Calculated properties

trigonal ordered In0.25Ga0.25Al0.5Cl2 (space group P-3m1); r2SCAN+rVV10; conduction-band density-of-states effective mass 2.4 mₑ; Nc at 300 K 9.1e+19 per cm³; gap to the next-higher conduction band 0.21 eV; hole effective mass 5.5 mₑ; DOS effective mass m*_DOS (holes) 7.3 mₑ; effective DOS Nv (T = 300 K) 4.9e+20 per cm³
triclinic SnNpLi2Br8 (space group P-1); r2SCAN+rVV10; conduction-band density-of-states effective mass 13 mₑ; Nc at 300 K 1.2e+21 per cm³; spacing of the two lowest conduction bands in the spin channel of the CBM 0.00 eV; ΔE from CBM to opposite-spin CBM 0.61 eV; hole effective mass 1.2 mₑ; DOS effective mass m*_DOS (holes) 1.2 mₑ